Simulation summary

SnBaS₂ (space group P2₁/c), -1% uniaxial strain along [010] by DFT (PBEsol) -> lowest optical phonon at the zone centre (negative if imaginary) 25.00 cm⁻¹, mean electronic relative permittivity 7.845, long-wavelength refractive index (mean over directions) 2.801
ZnMgO₂ (space group P3m1) by rigid-ion Morse (force field) -> volume 11.8 Å³ per atom
GaScN₂ (space group R-3m) by DFT (PBE) -> electron effective mass 0.51 electron masses
ScGaBi2O6 (space group R3), +1.6% uniaxial strain along [11-20] by DFT (PBE) -> lattice constant c 14.30 Å, density 7.763 g/cm³, mean distance to the nearest neighbour 2.070 Å, shortest distance from Sc to its first shell of neighbours 2.055 Å, longest distance from Sc to its first shell of neighbours 2.251 Å, mean transverse strain -0.492 %
MnS (space group P6₃/mmc), at 15 GPa by DFT (PBE) -> density of states within about 0.2 eV of the Fermi level 0.415 states/eV per atom, mean Fermi velocity 2.670 10⁵ m/s, largest spin moment on one atom 2.418 μB; vs lab value: MnS (α, Fm-3m) at ambient pressure: ordered moment = 5 μB (for Mn, low temperature, neutron diffraction)
Al, started as I4/mmm by DFT-LDA -> elastic constant C44 37.89 GPa, energy relative to the fcc structure -5.47 meV/atom; vs lab value: C44 = 28 GPa (single crystal, 300 K)
hexagonal La2O3 (space group P-3m1), +0.75% biaxial strain in the (0001) plane by DFT (PBEsol) -> lattice constant a 3.934 Å, lattice constant c 5.977 Å, density 6.754 g/cm³, mean distance to the nearest neighbour 2.429 Å, shortest distance from La to its first shell of neighbours 2.361 Å, longest distance from La to its first shell of neighbours 2.702 Å; vs lab value: unstrained La2O3 (La2O3 type (D5_2), P-3m1): a = 3.93, c = 6.11 Å; unstrained La2O3 (hexagonal, P-3m1): density = 6.51 g/cm³ (X-ray)
MgCd2ZnS4 (space group Pm) by DFT (PBEsol) -> shortest distance from Cd to its first shell of neighbours 2.493 Å, longest distance from Cd to its first shell of neighbours 2.519 Å